Calculated properties

Si₇Ge₃Sn₄ in P1, neutral vacancy on the Ge sublattice (V_Ge) (next to 3 Si and 1 Sn), 28-atom cell
functional: r2SCAN
largest displacement of a host atom: 2.256 Å

Se in P2₁2₁2₁, neutral Li interstitial (Liᵢ), 32-atom cell
functional: r²SCAN+D3(BJ)
largest displacement of a host atom: 1.513 Å

CuPt₃Ca₃ in Cmcm, neutral C interstitial (Cᵢ), 42-atom cell
functional: r2SCAN
largest displacement of a host atom: 0.483 Å

CaV4O8 in P1, neutral V vacancy (site 2 of 4), 26-atom cell
functional: r2SCAN
remark: doubtful: the cells may differ in a second way, such as a distortion that only some of them made, so their differences needn't come from the stated change
largest displacement of a host atom: 1.426 Å